Calculated properties

formula, symmetry, method, result
pseudobrookite TiFe2O5, -, r²SCAN+U with independent particles and r²SCAN+U's gap, electronic permittivity by independent particles 5.54; absorption coefficient at 589 nm 0.00 per μm; limiting solar efficiency of a film 30 nm thick 3.8 %
Ru2ZrSc, "Fm-3m, cubic", linear response in PBEsol, electron-phonon coupling λ 0.13